Q: What does HSE06 give for $\mathrm{Y_{Hf}}$–$\mathrm{Ta_{Hf}}$ in monoclinic HfO$_{2}$ (in its lowest form at each charge) (remark: the supercell may bias an open shell's anisotropy; not checked against measurements)?
A: The ΔE$_{f}$ (q = +1, E$_{F}$ = E$_{VBM}$) at a hydrostatic volume change ΔV/V$_{0}$ = -1.5% is 53 meV, the ΔE$_{f}$ (q = +1, E$_{F}$ = E$_{VBM}$) at a hydrostatic volume change ΔV/V$_{0}$ = +1.5% is -79 meV, the change in defect formation energy at -2% biaxial strain in the (001) plane for charge state +1, with the Fermi level at the VBM is 67 meV, the change in defect formation energy at +2% biaxial strain in the (001) plane for charge state +1, with the Fermi level at the VBM is -146 meV, the strain-induced shift in formation energy for charge state q = +1 with E$_{F}$ at the valence band maximum, uniaxial stress along [100], ε = -1% is 8 meV and the strain-induced shift in formation energy for charge state q = +1 with E$_{F}$ at the valence band maximum, uniaxial stress along [100], ε = +1% is -17 meV.